Calculated properties

| formula | symmetry | system | functional | displacement of the Sr atom from the lattice site (charge 0) [Å] |
|---|---|---|---|---|
| rhombohedral BaTiO3 | R3m | Sr on Ti's site | DD-RSH-CAM | 0.25 |
| rutile TiO2 | - | Sr_Ti center | DFT-HSE06 | 0.56 |